Mn2FeSi (F-43m), (110) surface by PBEsol → work function 4.78 eV
Fe6 Ge6 Zr1(11$\bar{2}$0) (No. 191) by r²SCAN → work function 4.09 eV
As1 Ga2 S1(1 0 3) (No. 123) by r²SCAN → work function 4.64 eV
La1 Ni4 Pt1(1 0 0) (No. 216) by r²SCAN → work function 4.21 eV
Cu1 Rh3 Ti2(11$\bar{2}$0) (No. 164) by r²SCAN → work function 4.55 eV
alpha-Ce(1 1 0) (No. 225) by r²SCAN → work function 2.98 eV [experiment: Ce (fcc, Fm-3m): work function 2.9 eV]
C1 Ga2 Ta4(1 3 0) (No. 55) by r²SCAN → work function 4.30 eV
Os1 Re1(1 1 1) (No. 51) by r²SCAN → work function 5.14 eV
Dy2 Pd1 Tb1(1 1 0) (No. 62) by r²SCAN → work function 3.38 eV
Ni5 Sc1(11$\bar{2}$1) (No. 191) by r²SCAN → work function 4.44 eV
Al1 Be4 Cu1(1 1 0) (No. 216) by r²SCAN → work function 4.42 eV
Ru2 Sc1(11$\bar{2}$0) (No. 194) by r²SCAN+rVV10 → work function 4.22 eV
B2 C1 Th1(01$\bar{1}$2) (No. 166) by PBEsol → work function 3.19 eV
Ni6 Tl1 Y12(3 2 1) (No. 204) by r²SCAN → work function 3.27 eV
Al6 Co5 Mn1(1 3 2) (No. 65) by r²SCAN → work function 4.71 eV
Ru1 Sc2 Zn3(01$\bar{1}$2) (No. 166) by r²SCAN+rVV10 → work function 3.76 eV
Pd2 Zr1(0 0 1) (No. 139) by r²SCAN → work function 4.49 eV
Hf5 N4(1 3 0) (No. 87) by r²SCAN → work function 2.79 eV
B2 Nb1 Ta2(2 0 1) (No. 127) by r²SCAN → work function 4.34 eV
B32 LiGa(1 1 1) by r²SCAN+rVV10 → work function 3.07 eV
B1 Co1 Fe1(1 0 3) (No. 69) by r²SCAN → work function 4.73 eV
V-phase Sc$_2$AlSi$_2$(2 1 0) by r²SCAN → work function 4.36 eV
Rh5 Y1(11$\bar{2}$1) (No. 191) by r²SCAN → work function 4.51 eV
Cr2 W1(1 0 2) (No. 139) by r²SCAN → work function 4.51 eV